Computed values

formula & symmetry & system & method & remark & result \\
\hline
niobium nitride NbN & P-6m2 & V_N–F complex, F coordinated by 6 Nb and 8 N, vacancy formation energy included, F from HF releasing H2, removed N referenced to elemental N & PBEsol on rescaled r2SCAN geometries & not checked against measurements & solution energy (without zero-point energy) 4.59 eV; solution energy (with zero-point energy from r2SCAN) 4.54 eV \\
surface reaction CH3CHCH2_ads → CH3CHCH_ads + H_ads on single-crystal Ir(100) & - & - & rev-vdW-DF2 & not checked against measurements & reaction energy (each species adsorbed separately) -0.29 eV \\